First-principles data

Formula & System & Method & Remark & q$_{max}$ (most positive stable charge) [e] & Most negative stable charge state [e] \\
\hline
GaN & defect pair of interstitial N and a substitutional B impurity at the Ga site & HSE & shallow levels aren't counted & 3 & -1 \\
baddeleyite (ZrO$_{2}$) & defect pair of a substitutional Nb impurity at the Zr site and a substitutional Ge impurity at the Zr site & HSE & shallow levels aren't counted & 2 & -3 \\